First-principles data

When a ZrSe2 monolayer on a polar CuBiP2Se6 monolayer (√3×√3/1×1 supercell, twist angle 30°, polar layer strained to match, its polarization pointing toward ZrSe2, which is on its Cu side) is calculated with optB86b-vdW (remark: not checked against measurements), the conduction band offset (ZrSe2's edge minus the polar layer's) is -0.839 eV and the conduction band edge of ZrSe2 relative to the vacuum below the polar layer is -5.472 eV.